{"compound": "V4AlC2P", "space_group": "P-6m2", "system": "(11-20) surface, 5.9 Å film", "method": "DFT-r2SCAN", "average DOS within approximately ±0.2 eV of the Fermi level [states/eV per atom]": 0.815}
{"compound": "Sc6MoO12", "space_group": "R-3", "system": "Sn substituting for Sc, 1 in 18", "method": "DFT-r2SCAN", "substitution energy E_sub [eV]": 5.7}